Task: estimate the ωB97M-V//ωB97X-D3(BJ) result for the gas-phase electron-impact dissociative ionization e + Mo(CO)2(PF3) → Mo(CO)2⁺ + PF3 + 2e (remark: not checked against measurements; far from the other functionals).
Answer: Eth (thermochemical, 0 K) 8.94 eV

Q: What does r2SCAN ΔSCF on r2SCAN+rVV10 geometries give for bare NiSi(010), in the setting Pnma, whose b is the shortest axis (remark: its lab check passed, but had no case like this; the thin slab distorts; the surface is metastable, as it has a lower form)?
A: The Si 2p3/2 core-electron binding energy (CEBE) in the bulk interior, with respect to EF and calibrated to a single experimental line is 99.57 eV.

Q: What does r2SCAN+rVV10 give for Al2Me6 adsorbed on hydroxylated α-Al2O3(0001), with 15.3 bridging OH per nm² (associative (non-dissociative) adsorption at 0.73 nm⁻²) (remark: partly dissociated, with a bond stretched by over 18%)?
A: The shortest interfacial Al-O bond, adsorbate Al to substrate O is 1.90 Å and the maximum change in Al–C bond length upon adsorption is 2.950 Å.

Q: What does RPBE give for the coincidence interface of Al(111) with Al2-terminated α-Al2O3(0001) (coincidence-site match of 3:1 surface cells, θ = 30°, Al2O3 strain 2.8%, 2.8%) (remark: the same calculation in r2SCAN missed its lab check; an idealized interface; the interface's composition is only metastable)?
A: The interfacial adhesion energy is 1.59 J m⁻².

Task: estimate the CCSD(T)-corrected RPA+rSE//r2SCAN+rVV10 result for H2S on H-terminated diamond(100)-(2×1), one H per dimer atom (associative (non-dissociative) adsorption at 0.99 nm⁻²) (remark: not checked against measurements).
Answer: adsorption energy, defined as E(adsorbate/surface) − E(surface) − E(free adsorbate) -0.15 eV

Task: estimate the LAK on r2SCAN geometries result for an O atom (bonded to 2 Ga and 1 Zn at 1.81 to 1.95 Å) in amorphous InGaZnO4 of low density (5.24 g/cm³) (defect-free, quenched sample 1) (remark: such values missed their lab check; a learned potential made the glass).
Answer: ¹⁷O C_Q 4.79 MHz

Task: estimate the ωB97M-V//r2SCAN+rVV10 result for the reaction O-GaMe2* + O3 → O-GaMe(CH2-OOOH)* (oxidant's insertion; following O-H* + GaMe3 → O-GaMe2* + CH4; the grafted Ga is bonded to one O and one OH of the surface) on α-cristobalite SiO2(101) surface with a single-silanol density of 4.9 nm⁻² (slab model with a 1.63 nm² lateral cell) (remark: not checked against measurements; an electron probably moves on adsorption; the surface has already gained unpaired spins).
Answer: pre-reaction adsorption energy, negative when bound -0.21 eV

Q: What does transition-state theory on rev-vdW-DF2//r2SCAN+rVV10 give for the reaction N-H* + MoO2Br2 → N-MoO2Br* + HBr at a full inhibitor layer of acetylacetone (enol) (bound by Hacac + NH2* → C5H7O2* + NH3; 3.4 per nm²) on a-Si3N4 slab terminated by NH2 (4.3 nm⁻²) and NH (4.3 nm⁻²) (1.16 nm² supercell, gas pressure 10 Pa) (remark: not checked against measurements; a higher saddle may lie on the way; an unconfirmed saddle; its edge-sharing tetrahedra may be unusually reactive; one patch of a glass that a learned potential made; other bonds change too; the slab has a lower form; with estimated vibrations)?
A: The common logarithm of the rate coefficient for the reverse process (per second) at 400 °C is 4.7.

Task: estimate the r2SCAN + Boltzmann transport with a constant mean free path result for In2IrBa in Cmcm (relaxed using the r2SCAN functional, a the shortest axis and b the longest) (remark: this method missed its lab check; so anisotropic that a polycrystal's value can lie far from the mean).
Answer: apparent carrier concentration from the magnitude of the mean Hall coefficient at 295 K 3.53 ×10²² cm⁻³ and Hall mobility μH at 295 K per nanometer of mean free path 0.841 cm² V⁻¹ s⁻¹

Q: What does RPBE//r2SCAN+rVV10 give for the reaction CF3C2H4SH → C3H4F3S* + H* (by S-H scission) on bare Cu(111) surface (0.88 nm² of surface per supercell) (remark: r2SCAN+rVV10 missed its lab check on barriers)?
A: The activation barrier from the adsorbed state is 0.55 eV and the apparent activation energy relative to the separated reactants is 0.75 eV.

Task: estimate the HSE06 hybrid DFT result for Cr on Si's site in 4H-SiC in P63mc (4H polytype, charge -1, spin 3/2, on the quasi-cubic site of Si, about Cs symmetry, nucleus: Si with 4 C at 1.85 to 1.89 Å, 3.08 Å from the atom with the most spin, mean of 4 alike) (remark: the isotropic part lacks core polarization).
Answer: isotropic ²⁹Si hyperfine parameter A_iso -15.3 MHz and ²⁹Si anisotropic HFCC A_aniso (A∥ = A_iso + 2A_aniso) -0.77 MHz

Task: estimate the HSE06 hybrid DFT result for Pd on Ga's site in wurtzite GaN in P63mc (net spin 2 μB at charge +1 and 3 μB at charge 0) (remark: such values missed their lab check).
Answer: reorganization energy in charge state +1, from the optimized geometry of charge state 0 0.46 eV, Huang-Rhys parameter for charge state +1, from the relaxed geometry of charge state 0 9.3, ħω_eff, charge state q = +1, along the +1/0 configuration coordinate 40 meV, reorganization energy in charge state 0, from the optimized geometry of charge state +1 0.52 eV, Huang-Rhys parameter for charge state 0, from the relaxed geometry of charge state +1 10 and ħω_eff, charge state q = 0, along the +1/0 configuration coordinate 42 meV